- orthorhombic Mg2PtSn in Cmc21: DFT (r2SCAN) 44 component of the elastic stiffness tensor in Voigt notation 23.8 GPa, 55 component of the elastic stiffness tensor in Voigt notation 52.4 GPa, 66 component of the elastic stiffness tensor in Voigt notation 34.0 GPa
- tetragonal Ni9Al2As in P4/mmm: DFT (r2SCAN) 11 component of the elastic stiffness tensor in Voigt notation 299 GPa, 12 component of the elastic stiffness tensor in Voigt notation 155 GPa, 13 component of the elastic stiffness tensor in Voigt notation 156 GPa, 33 component of the elastic stiffness tensor in Voigt notation 300 GPa, 44 component of the elastic stiffness tensor in Voigt notation 126 GPa, 66 component of the elastic stiffness tensor in Voigt notation 133 GPa
- monoclinic SnTeSe4 in P2/m: r2SCAN+rVV10 11 component of the elastic stiffness tensor in Voigt notation 84.0 GPa, 12 component of the elastic stiffness tensor in Voigt notation 27.4 GPa, 13 component of the elastic stiffness tensor in Voigt notation 11.5 GPa, 22 component of the elastic stiffness tensor in Voigt notation 94.6 GPa, 23 component of the elastic stiffness tensor in Voigt notation 12.0 GPa, 33 component of the elastic stiffness tensor in Voigt notation 28.9 GPa
- monoclinic beryllium phosphate (Be3(PO4)2) in C2/c: DFT (r2SCAN) 44 component of the elastic stiffness tensor in Voigt notation 90.3 GPa, 55 component of the elastic stiffness tensor in Voigt notation 84.2 GPa, 66 component of the elastic stiffness tensor in Voigt notation 78.3 GPa, 15 component of the elastic stiffness tensor in Voigt notation -15.5 GPa, 25 component of the elastic stiffness tensor in Voigt notation 14.4 GPa, 35 component of the elastic stiffness tensor in Voigt notation 4.0 GPa
- orthorhombic La5SeS4 in Immm: r2SCAN+rVV10 44 component of the elastic stiffness tensor in Voigt notation 21.8 GPa, 55 component of the elastic stiffness tensor in Voigt notation 90.7 GPa, 66 component of the elastic stiffness tensor in Voigt notation 21.8 GPa
- tetragonal Cs2RbMn2F7 in I4/mmm: r2SCAN+U 11 component of the elastic stiffness tensor in Voigt notation 86.8 GPa, 12 component of the elastic stiffness tensor in Voigt notation 32.3 GPa, 13 component of the elastic stiffness tensor in Voigt notation 26.4 GPa, 33 component of the elastic stiffness tensor in Voigt notation 69.7 GPa, 44 component of the elastic stiffness tensor in Voigt notation 12.9 GPa, 66 component of the elastic stiffness tensor in Voigt notation 27.8 GPa
- SrYAu2Ga4 in Amm2: DFT (r2SCAN) 11 component of the elastic stiffness tensor in Voigt notation 133 GPa, 12 component of the elastic stiffness tensor in Voigt notation 68.8 GPa, 13 component of the elastic stiffness tensor in Voigt notation 34.0 GPa, 22 component of the elastic stiffness tensor in Voigt notation 150 GPa, 23 component of the elastic stiffness tensor in Voigt notation 48.0 GPa, 33 component of the elastic stiffness tensor in Voigt notation 162 GPa
- SrPd2Zn4 in P42/mnm: DFT (r2SCAN) 11 component of the elastic stiffness tensor in Voigt notation 106 GPa, 12 component of the elastic stiffness tensor in Voigt notation 73.9 GPa, 13 component of the elastic stiffness tensor in Voigt notation 77.0 GPa, 33 component of the elastic stiffness tensor in Voigt notation 144 GPa, 44 component of the elastic stiffness tensor in Voigt notation 36.5 GPa, 66 component of the elastic stiffness tensor in Voigt notation 37.6 GPa
- monoclinic In(TeO3)F in P21/c: r2SCAN+rVV10 46 component of the elastic stiffness tensor in Voigt notation 7.8 GPa
- VBO4 in I-4: DFT (r2SCAN) 11 component of the elastic stiffness tensor in Voigt notation 68.2 GPa, 12 component of the elastic stiffness tensor in Voigt notation -34.8 GPa, 13 component of the elastic stiffness tensor in Voigt notation 12.1 GPa, 33 component of the elastic stiffness tensor in Voigt notation 100 GPa, 44 component of the elastic stiffness tensor in Voigt notation 13.6 GPa, 66 component of the elastic stiffness tensor in Voigt notation 32.8 GPa
- α-BaHf(PO4)2: DFT (r2SCAN) 44 component of the elastic stiffness tensor in Voigt notation 45.7 GPa, 55 component of the elastic stiffness tensor in Voigt notation 31.1 GPa, 66 component of the elastic stiffness tensor in Voigt notation 44.0 GPa, 15 component of the elastic stiffness tensor in Voigt notation -13.6 GPa, 25 component of the elastic stiffness tensor in Voigt notation -17.7 GPa, 35 component of the elastic stiffness tensor in Voigt notation -6.4 GPa
- tetragonal Ti10MnSb5 in I422: DFT (r2SCAN) 11 component of the elastic stiffness tensor in Voigt notation 233 GPa, 12 component of the elastic stiffness tensor in Voigt notation 89.7 GPa, 13 component of the elastic stiffness tensor in Voigt notation 56.3 GPa, 33 component of the elastic stiffness tensor in Voigt notation 209 GPa, 44 component of the elastic stiffness tensor in Voigt notation 47.7 GPa, 66 component of the elastic stiffness tensor in Voigt notation 85.8 GPa